Calculated properties

We ran rSCAN on ZrNbIr2 (Amm2) (remark: doubtful: it includes the strain energy of another functional's geometry) and found that its formation energy per atom is -0.75 eV atom⁻¹.

When Ta2WCN2 (Pm) is calculated with WC (remark: doubtful: it includes the strain energy of another functional's geometry), the formation energy per atom is -0.74 eV atom⁻¹.

We ran DFT-r2SCAN on Tl6ClBr5 (C2/m) and found that its formation energy per atom is -1.08 eV atom⁻¹.

When Ta3VO8 (Cmmm) is calculated with vdW-DF-C09 (remark: doubtful: it includes the strain energy of another functional's geometry), the formation energy per atom is -2.89 eV atom⁻¹.

We ran DFT-PBE on WCrP2I2 (P-6m2) (remark: doubtful: it includes the strain energy of another functional's geometry) and found that its formation energy per atom is 0.40 eV atom⁻¹.

We ran DFT-PBEsol on GeTi2O6 (C222) and found that its formation energy per atom is -2.59 eV atom⁻¹.

When TiMoCu2 (P4mm) is calculated with DFT-r2SCAN, the formation energy per atom is 0.11 eV atom⁻¹.

When MnZnCl2Br2 (C2/m) is calculated with rVV10, the formation energy per atom is -1.13 eV atom⁻¹.

We ran MACE-MPA-0+D3(BJ) (machine-learned potential) on tetragonal BaTiO3 (P4mm) and found that its formation energy per atom is -3.32 eV atom⁻¹. When it is measured, the formation enthalpy is -1659.8 kJ/mol, or -3.4405 eV/atom (298 K).

When Cu2InGaO4 (P-3m1) is calculated with PBE+D3, the formation energy per atom is -1.22 eV atom⁻¹.

When AlWCo6 (P4/mmm) is calculated with DFT (LDA), the formation energy per atom is -0.24 eV atom⁻¹.

We ran DFT-PBEsol on InGaAlSb3 (P3m1) and found that its formation energy per atom is -0.09 eV atom⁻¹.

We ran SevenNet-l3i5 (machine-learned potential) on Y2NClI2 (P-4m2) and found that its formation energy per atom is -1.13 eV atom⁻¹.

We ran DFT-r2SCAN on RuPtAgAl (P-43m) (remark: doubtful: it includes the strain energy of another functional's geometry) and found that its formation energy per atom is -0.17 eV atom⁻¹.

When Ca3Zr2O7 (I4/mmm) is calculated with DFT-PBEsol (remark: doubtful: it includes the strain energy of another functional's geometry), the formation energy per atom is -3.20 eV atom⁻¹.

We ran SevenNet-l3i5 (machine-learned potential) on BaCdF2Cl2 (R-3m) and found that its formation energy per atom is -2.16 eV atom⁻¹.

We ran DFT-r2SCAN on LiTaO3 (P4/mbm) and found that its formation energy per atom is -2.87 eV atom⁻¹. In experiments on LiTaO3 (hexagonal, R3c), the formation enthalpy is -1419.2 kJ/mol (298 K).

When VSeTe (P-3m1) is calculated with PET-OMat-S (machine-learned potential) (remark: doubtful: it includes the strain energy of another functional's geometry), the formation energy per atom is -0.48 eV atom⁻¹.

When ordered Zr0.5Hf0.5O2 (C2/m) is calculated with DFT-r2SCAN, the formation energy per atom is -3.73 eV atom⁻¹.

When ZnSO4 (F-43m) is calculated with MACE-MPA-0+D3(BJ) (machine-learned potential), the formation energy per atom is -1.53 eV atom⁻¹. Experimentally, ZnSO4 (orthorhombic, Pnma) has a formation enthalpy of -982.8 kJ/mol (298 K).

We ran DFT-PBEsol on AlNb2Mo3Co7 (R3m) and found that its formation energy per atom is -0.15 eV atom⁻¹.

We ran PET-OMAD-S (machine-learned potential) on CsInCl2 (Cmcm) and found that its formation energy per atom is -1.35 eV atom⁻¹.

When ordered AlAs0.5Sb0.5 (R3m) is calculated with PET-OMat-S (machine-learned potential), the formation energy per atom is -0.28 eV atom⁻¹.

When HfCu (P-6m2) is calculated with DFT-PBEsol, the formation energy per atom is 0.18 eV atom⁻¹.

When Sr2PdCdO4 (P4/mmm) is calculated with DFT-PBEsol, the formation energy per atom is -1.60 eV atom⁻¹.

We ran PBE+U on SrGdFe4O7 (P21) and found that its formation energy per atom is -2.23 eV atom⁻¹.

When ReHfTe4 (P3m1) is calculated with rev-vdW-DF2, the formation energy per atom is -0.22 eV atom⁻¹.

When ordered AlTe0.375Se0.25S0.375 (P4mm) is calculated with DFT-PBE, the formation energy per atom is -0.20 eV atom⁻¹.

We ran DFT (LDA) on CuSnZnO3 (P4mm) (remark: doubtful: it relaxed to a cell whose proportions differ from the given one's by over 8%) and found that its formation energy per atom is -1.20 eV atom⁻¹.

When GeHf5N8 (F-43m) is calculated with PET-OMAD-S (machine-learned potential), the formation energy per atom is -1.48 eV atom⁻¹.

When Mg3SiGe2N6 (P31m) (P31m order with 33% unlike pairs) is calculated with PBE+D3(BJ) (remark: doubtful: it includes the strain energy of another functional's geometry), the formation energy per atom is -0.59 eV atom⁻¹.

We ran DFT (LDA) on IrPdSi2 (Pmc21) and found that its formation energy per atom is -0.72 eV atom⁻¹.